First-principles data

Q: What does HSE06 give for an O vacancy with extra NH, near the a-SiO2/a-InGaZnO4 interface (1.2 angstroms inside the InGaZnO4 (amorphous) from interface 2) (remark: one site in one model; a metastable level; the glass itself may hold the carrier; the passivant doesn't stay bonded at the defect; this method missed its lab check)?
A: The transition level above valence band of amorphous InGaZnO4 (+2/+1) is 1.82 eV.

Task: estimate the r2SCAN result for defect complex V_O + 2 H near the heterointerface of an amorphous Al2O3 film on amorphous InGaZnO4 (5.1 angstroms inside the Al2O3 (amorphous) from interface 1) (remark: one site in one model; the passivant doesn't stay bonded at the defect; the same calculation in HSE06 missed its lab check).
Answer: transition level above valence band of amorphous InGaZnO4 (+4/+2) 1.25 eV

Q: What does HSE06 give for missing O atom near the interface of amorphous HfO2 with amorphous InGaZnO4 (d = 4.1 Å from interface 2 into a-InGaZnO4, first shell 1 Ga / 3 In) (remark: one site in one model; one charge is only metastable; the glass itself may hold the carrier; the defect moves or rebonds away from this site; a nearby site is lower; a lower state of another sort isn't counted; a lower structure may be missing; this method missed its lab check)?
A: The transition level above valence band of amorphous InGaZnO4 (+2/+1) is 3.45 eV, the transition level below conduction band of amorphous InGaZnO4 (+2/+1) is -0.82 eV, the transition level above valence band of amorphous HfO2 (+2/+1) is 2.90 eV, the transition level below conduction band of amorphous HfO2 (+2/+1) is 2.65 eV, the transition level above valence band of amorphous InGaZnO4 (+2/0) is 2.99 eV and the transition level below conduction band of amorphous InGaZnO4 (+2/0) is -0.36 eV.